First-principles data

Crystal, Space group, System, Method, Remark, Result
B3InN4 (11-20), P3m1, 6.9 Å film, WC, -, ionisation energy 4.88 eV
GeMo2Si7W2, P4mm, "neutral Ge-on-Mo antisite defect (Ge_Mo) (next to 10 Si), 48-atom cell", HSE06 hybrid DFT, -, D(E) averaged from about 0.4 eV below to about 0.4 eV above E_F 0.158 states/eV per atom
RbKPb2I6, R3, "Se substituting for I (site 1 of 2), 1 in 18", vdW-DF-C09, "doubtful: the moment doesn't fit the electron count, so bands are partly filled on this k-mesh", total spin moment m_s of the cell 0.778 μB; largest atomic spin magnetic moment 0.404 μB
CInNbTa, P-6m2, -, HISS, -, calculated VBM–CBM gap 0.00 eV
RuTa4 (100), I4/m, 7.2 Å film, HSE12s, doubtful: it includes the strain energy of another functional's geometry, specific surface energy 3.08 J/m^2
C2WY, Pnma, -, DFT-LDA, -, D(E) averaged from about 0.4 eV below to about 0.4 eV above E_F 0.332 states/eV per atom
Nb2W5 (0001), R-3m, 6.4 Å film, r2SCAN meta-GGA, -, specific surface energy 3.77 J/m^2
TaW3, Immm, "(100) surface, 9.5 Å film", HISS+SOC, doubtful: it includes the strain energy of another functional's geometry, specific surface energy 4.49 J/m^2
Hf3N4Ti, P4/mmm, "neutral N-site vacancy (V_N) (next to 2 Hf and 4 Ti), 32-atom cell, from the pure elements", r2SCAN meta-GGA, -, defect formation energy 2.99 eV
CoI3, C2/m, "2D form, 1 layer", r2SCAN+rVV10, -, hole effective mass (harmonic mean over directions) 0.723 m₀
Au3Pt (11-20), P-6m2, 4.2 Å film, HSE06 hybrid DFT, -, vacuum work function 4.93 eV
Sc2SbTe, P63/mmc, -, PET-OMat-S (machine-learned potential), -, K_0 63 GPa
AsB4PSb2, R3m, "neutral As-on-Sb antisite defect (As_Sb) (site 2 of 2), 32-atom cell", GGA-PBEsol, -, calculated widest DOS gap near the Fermi level E_F 0.513 eV; calculated ε(lowest unoccupied) − ε(highest occupied) 0.513 eV
Y3GaSe2, Immm, -, HSEsol, -, D(E) averaged from about 0.2 eV below to about 0.2 eV above E_F 0.173 states/eV per atom
FeNiZn2 (110), P4/mmm, 3.7 Å film, HSE06 hybrid DFT, doubtful: it includes the strain energy of another functional's geometry, specific surface energy 1.54 J/m^2
Bi2CoLa4 (100), I4/mmm, 5.0 Å film, GGA-PBEsol, -, D(E) averaged from about 0.2 eV below to about 0.2 eV above E_F 1.086 states/eV per atom